Computed values

Compound & System & Method & Remark & Result \\
\hline
α-cristobalite SiO2(101) with 4.9 single silanols per nm² & etch step (*O)3Si(CH3) + OH(g) → (*O)3Si(CH2•) + H2O(g) (OH• taking H), 1.63 nm² cell & RPBE//r²SCAN+rVV10 & not checked against measurements & initial-state adsorption energy Ead (negative for binding) -0.28 eV; energy of reaction for infinitely separated reactants and products -0.74 eV; final-state energy relative to the separated reactants (products still adsorbed) -1.05 eV; desorption energy of the gas-phase product 0.32 eV \\
otherwise H-saturated Si(001)(2×1) & reaction H2Se(g) → SeH* + H* (dissociative adsorption) at neighbouring atoms of two dimers in one row (bare Si and bare Si), cell cross-section 2.36 nm² parallel to the surface & HSE06-D3(BJ)//r²SCAN+rVV10 & not checked against measurements & pre-reaction adsorption energy, negative when bound -0.81 eV; E_rxn (product vs. separated reactants) -3.06 eV \\